According to PBEsol, Ca3Ga2O6 in I4/mmm (at 3 GPa) has a lowest optical phonon at the zone centre (negative if imaginary) of 77.79 cm⁻¹, a mean electronic relative permittivity of 4.083, a long-wavelength refractive index (mean over directions) of 2.021 and a birefringence (extraordinary less ordinary index) of -0.051.
According to HSE06, In2Ga4NP4As in P1 has a lattice constant a of 6.660 Å, a lattice constant b of 6.678 Å, a lattice constant c of 7.432 Å, a density of 4.854 g/cm³, a mean distance to the nearest neighbour of 2.234 Å and a shortest distance from As to its first shell of neighbours of 2.402 Å.
According to HSE06, Ga3SbN2 in Cmc21 has a volume of 16 Å³ per atom.
At the r2SCAN level, Rh3PtGa2 in P-3m1 shows a lowest optical phonon at the zone centre (negative if imaginary) of 104.8 cm⁻¹.
According to r2SCAN, Y2AlInO6 in Cm has a mean electronic relative permittivity of 3.791 and a long-wavelength refractive index (mean over directions) of 1.947.
At the GAM level, YLu2TaO7 in Cmcm shows a volume of 13 Å³ per atom.
According to r2SCAN, Pd3FeAg2 in P4/mmm has a density of states within about 0.2 eV of the Fermi level of 0.445 states/eV per atom, a spin polarisation near the Fermi level of -40.95 % and a largest spin moment on one atom of 3.463 μB.
At the r2SCAN level, NbVBr6 in I4/mmm shows an energy of formation of -1.0 eV per atom.